Simulation summary

strontium zinc arsenide SrZn2As2 (P-3m1, trigonal) by HSE06+SOC → intrinsic a-axis conductivity normalised by the relaxation time τ at 600 K 0.00027 ×10¹⁸ per Ω m s, intrinsic a-axis conductivity normalised by the relaxation time τ at 900 K 0.016 ×10¹⁸ per Ω m s, relaxation-time-normalized electrical conductivity of the undoped crystal parallel to the c axis at 600 K 5.2e-05 ×10¹⁸ per Ω m s, relaxation-time-normalized electrical conductivity of the undoped crystal parallel to the c axis at 900 K 0.0036 ×10¹⁸ per Ω m s
RhAsTe (P2_13, cubic), at 300 K by r2SCAN → phonon frequency below which 50% of the heat is carried 72 1/cm, phonon frequency below which 90% of the heat is carried 164 1/cm
CH4LiO3P (P2_1/c, monoclinic) by r2SCAN+rVV10 → heat of formation -1.35 eV/atom
SrCu(SO4)2 (P-1, triclinic), at 300 K by r2SCAN → median free path ℓ of the phonons that carry heat 5.6 nm, median v_g of heat-carrying phonons 2.5 km s⁻¹, median τ_ph (heat carriers) 2.1 ps
K4Ru2OCl10 (I4/mmm, tetragonal) by r2SCAN+rVV10 → E_hull 0.0 meV/atom, E_coh 3.55 eV/atom, mass per unit volume 2.89 g/cc
Mg2B2O5 (P-1, triclinic), electrons by HSE06+SOC → maximum PF/τ at 300 K 3.0 ×10¹⁰ W/(m K² s), maximum PF/τ at 600 K 8.3 ×10¹⁰ W/(m K² s), maximum PF/τ at 900 K 15 ×10¹⁰ W/(m K² s)
Sc-Nb-Co-Bi compound ScNbCo2Bi2 (Pmn2_1, orthorhombic), electrons by HSE06+SOC → S at carrier concentration 1e+18 cm⁻³ and T = 900 K -498 μV K⁻¹, S at carrier concentration 1e+19 cm⁻³ and T = 900 K -550 μV K⁻¹, S at carrier concentration 1e+20 cm⁻³ and T = 900 K -356 μV K⁻¹, S at carrier concentration 1e+21 cm⁻³ and T = 900 K -166 μV K⁻¹
CuInSnS4 (Imma), at 300 K by r2SCAN → phonon frequency at 50% of cumulative κ_lat (grain size 100 nm) 50 1/cm, phonon frequency at 90% of cumulative κ_lat (grain size 100 nm) 141 1/cm